We ran DFT-PBEsol on tetragonal Hf$_{8}$Rh$_{2}$AgAu in I4/mmm, tetragonal (under biaxial strain of -2% in the (110) plane) and found that its volume is 18.7 Å³ per atom.
When monoclinic LaPd$_{2}$PtAuAg in Cm, monoclinic is calculated with DFT (r2SCAN), the average DOS within approximately ±0.4 eV of the Fermi level is 0.485 states/eV per atom, the maximum phonon frequency at Γ (simulation cell) is 247.3 cm⁻¹ and the ΔH$_{mix}$ relative to LaPd$_{2}$Pt$_{2}$Ag (Imm2) and LaPd$_{2}$Au$_{2}$Ag (Imm2) is 0.735 meV per atom.